Simulation summary

CaSrB12O8N8 (space group C2), temperature: 300
functional: Boltzmann equation in r2SCAN
orientation-averaged phonon thermal conductivity at room temperature from r²SCAN Boltzmann transport calculations: 8.37 W/m-K
minimum over directions of the r2SCAN lattice thermal conductivity (LTC) at room temperature: 2.33 W/m-K
lattice thermal conductivity anisotropy κ_max/κ_min at room temperature (r2SCAN): 7.5
mode-averaged phonon linewidth normalized by frequency at room temperature with the r2SCAN meta-GGA: 1.5 %
r2SCAN BTE coherent share of κ_lat at room temperature: 6.39 %

Al6Ba4O13 (space group I-43m), temperature: 300
functional: Boltzmann equation in r2SCAN
orientation-averaged phonon thermal conductivity at room temperature from r²SCAN Boltzmann transport calculations: 1.61 W/m-K
smallest principal value of the lattice thermal conductivity tensor at room temperature from the Boltzmann transport equation with r²SCAN: 1.61 W/m-K
ratio of largest to smallest principal lattice thermal conductivity at room temperature from the phonon Boltzmann equation at the r²SCAN level: 1.00
mode-averaged phonon linewidth normalized by frequency at room temperature with the r2SCAN meta-GGA: 4.0 %
r2SCAN BTE coherent share of κ_lat at room temperature: 31.92 %

tungsten trioxide (space group P6cc), temperature: 300
functional: Boltzmann equation in r2SCAN
orientation-averaged phonon thermal conductivity at room temperature from r²SCAN Boltzmann transport calculations: 4.36 W/m-K
minimum over directions of the r2SCAN lattice thermal conductivity (LTC) at room temperature: 2.17 W/m-K
lattice thermal conductivity anisotropy κ_max/κ_min at room temperature (r2SCAN): 4
mode-averaged phonon linewidth normalized by frequency at room temperature with the r2SCAN meta-GGA: 2.1 %
r2SCAN BTE coherent share of κ_lat at room temperature: 18.06 %

DySi3O (space group P-3m1), temperature: 300
functional: Boltzmann equation in r2SCAN+rVV10
orientation-averaged phonon thermal conductivity at room temperature from r²SCAN Boltzmann transport calculations: 18.06 W/m-K
smallest principal value of the lattice thermal conductivity tensor at room temperature from r²SCAN with van der Waals interactions: 4.94 W/m-K
κ_lat anisotropy (most conductive over least conductive direction) at room temperature in r2SCAN with a dispersion correction: 5
mean fractional phonon linewidth ⟨Γ/ω⟩ at room temperature from vdW-corrected r²SCAN: 0.7 %
r2SCAN BTE coherent share of κ_lat at room temperature: 1.52 %

WAlSiON3 (space group P3m1), temperature: 300
functional: Boltzmann equation in r2SCAN+rVV10
orientation-averaged phonon thermal conductivity at room temperature from r²SCAN Boltzmann transport calculations: 154.38 W/m-K
smallest principal value of the lattice thermal conductivity tensor at room temperature from the Boltzmann transport equation with r²SCAN: 5.43 W/m-K
ratio of largest to smallest principal lattice thermal conductivity at room temperature from the phonon Boltzmann equation at the r²SCAN level: 42.12
r2SCAN Boltzmann-equation mean phonon linewidth relative to frequency at room temperature: 0.23 %
r2SCAN BTE coherent share of κ_lat at room temperature: 0.04 %

Ga3Hg2Cu3Ge4Te16 (space group P-4), temperature: 300
functional: Boltzmann equation in r2SCAN
orientation-averaged phonon thermal conductivity at room temperature from r²SCAN Boltzmann transport calculations: 1.44 W/m-K
smallest principal value of the lattice thermal conductivity tensor at room temperature from the Boltzmann transport equation with r²SCAN: 1.35 W/m-K
ratio of largest to smallest principal lattice thermal conductivity at room temperature from the phonon Boltzmann equation at the r²SCAN level: 1.21
r2SCAN Boltzmann-equation mean phonon linewidth relative to frequency at room temperature: 1.67 %
r2SCAN BTE coherent share of κ_lat at room temperature: 6.79 %

Na4Sn2Sb2IBr (space group R3m), temperature: 300
functional: Boltzmann equation in r2SCAN+rVV10
orientation-averaged phonon thermal conductivity at room temperature from r²SCAN Boltzmann transport calculations: 0.98 W/m-K
smallest principal value of the lattice thermal conductivity tensor at room temperature from the Boltzmann transport equation with r²SCAN: 0.58 W/m-K
ratio of largest to smallest principal lattice thermal conductivity at room temperature from the phonon Boltzmann equation at the r²SCAN level: 2.04
r2SCAN Boltzmann-equation mean phonon linewidth relative to frequency at room temperature: 6.06 %
r2SCAN BTE coherent share of κ_lat at room temperature: 13.98 %

In4Rb9As7 (space group P-1), temperature: 300
functional: Boltzmann equation in r2SCAN
orientation-averaged phonon thermal conductivity at room temperature from r²SCAN Boltzmann transport calculations: 0.33 W/m-K
smallest principal value of the lattice thermal conductivity tensor at room temperature from the Boltzmann transport equation with r²SCAN: 0.27 W/m-K
ratio of largest to smallest principal lattice thermal conductivity at room temperature from the phonon Boltzmann equation at the r²SCAN level: 1.38
r2SCAN Boltzmann-equation mean phonon linewidth relative to frequency at room temperature: 5.23 %
r2SCAN BTE coherent share of κ_lat at room temperature: 55.29 %